At the r2SCAN level, the (11$\bar{2}$0) facet of Ca$_2$P in R$\bar{3}$m (10.4 Å film) shows an electronic DOS in a window of about ±0.2 eV centered on the Fermi energy of 0.330 states/eV per atom.
At the LDA level, the (11-20) surface of layered LiMoO2 in R-3m (8.3 Å film) shows an electronic DOS in a window of about ±0.2 eV centered on the Fermi energy of 0.334 states/eV per atom.
According to PBE, the (110) facet of Heusler SnFe$_2$Ti in Fm$\bar{3}$m (8.4 Å film) (remark: doubtful) has an electronic DOS in a window of about ±0.2 eV centered on the Fermi energy of 1.103 states/eV per atom.
According to r2SCAN, a (11$\bar{2}$0) surface slab of Al$_3$NiPt (about 8 Å thick, with Co for the outermost Al) has an electronic DOS in a window of about ±0.2 eV centered on the Fermi energy of 0.492 states/eV per atom, a spin polarization ratio near the Fermi energy of -37.25 % and a maximum site-projected spin moment of 2.049 μB.
According to PBE, Sn$_2$TiSe$_6$ in C2/m has an electronic DOS in a window of about ±0.2 eV centered on the Fermi energy of 0.290 states/eV per atom.
According to PBE, the (11$\bar{2}$0) facet of MoTiN$_2$ in P$\bar{6}$m2 (4.3 Å film) has an electronic DOS in a window of about ±0.2 eV centered on the Fermi energy of 0.849 states/eV per atom.
According to r2SCAN, the (010) facet of NiHfGeSi in P2$_1$/m (3.7 Å film) has an electronic DOS in a window of about ±0.2 eV centered on the Fermi energy of 0.695 states/eV per atom.
At the rev-vdW-DF2 level, a two-dimensional (2D) nanosheet of CdI2-type iron(II) iodide (4 layers) shows an electronic DOS in a window of about ±0.2 eV centered on the Fermi energy of 1.106 states/eV per atom, a spin polarization ratio near the Fermi energy of -96.59 % and a maximum site-projected spin moment of 3.361 μB.
At the PBEsol level, the (11$\bar{2}$0) facet of MoTaC$_2$ in P$\bar{6}$m2 (4.4 Å film) shows an electronic DOS in a window of about ±0.2 eV centered on the Fermi energy of 0.665 states/eV per atom.
According to PBE, the (11$\bar{2}$0) facet of PdRuSi$_4$ in R$\bar{3}$m (4.0 Å film) has an electronic DOS in a window of about ±0.2 eV centered on the Fermi energy of 0.313 states/eV per atom.
According to vdW-DF-cx, lanthanum nickel carbide in Amm2 has an electronic DOS in a window of about ±0.2 eV centered on the Fermi energy of 0.528 states/eV per atom and an average Fermi velocity of 2.889 10⁵ m/s.
At the RPBE level, the (11$\bar{2}$0) facet of RuBiO$_3$ in R3c (8.7 Å film) shows an electronic DOS in a window of about ±0.2 eV centered on the Fermi energy of 0.686 states/eV per atom.
According to r2SCAN, a two-dimensional (2D) nanosheet of 3R-niobium disulfide in R3m (3 layers) has an electronic DOS in a window of about ±0.2 eV centered on the Fermi energy of 0.827 states/eV per atom.
At the LDA level, the (101) facet of NiCoSi$_4$ in P4/mmm (9.2 Å film) shows an electronic DOS in a window of about ±0.2 eV centered on the Fermi energy of 0.215 states/eV per atom.
At the PBEsol level, the (010) facet of MoHf in Cmmm (14.7 Å film) shows an electronic DOS in a window of about ±0.2 eV centered on the Fermi energy of 1.070 states/eV per atom.
At the PBE level, hexagonal molybdenum phosphide shows an electronic DOS in a window of about ±0.2 eV centered on the Fermi energy of 0.383 states/eV per atom and an average Fermi velocity of 6.297 10⁵ m/s.